Calculated properties

Crystal; Space group; Method; Result
Al2Mg; I41/amd, tetragonal; r2SCAN; resistivity times mean free path along worst axis 8.72 ×10⁻¹⁶ Ω m²
Ga8Pt2Rh; C2/m, monoclinic; r2SCAN; resistivity times mean free path along worst axis 18.5 ×10⁻¹⁶ Ω m²
OsY2Ba3O9; P-3m1, trigonal; r2SCAN; "resistivity times mean free path along worst axis 153 ×10⁻¹⁶ Ω m²; spin polarisation of current 100 %"
GaCr6As; R-3, rhombohedral; r2SCAN; resistivity times mean free path along worst axis 186 ×10⁻¹⁶ Ω m²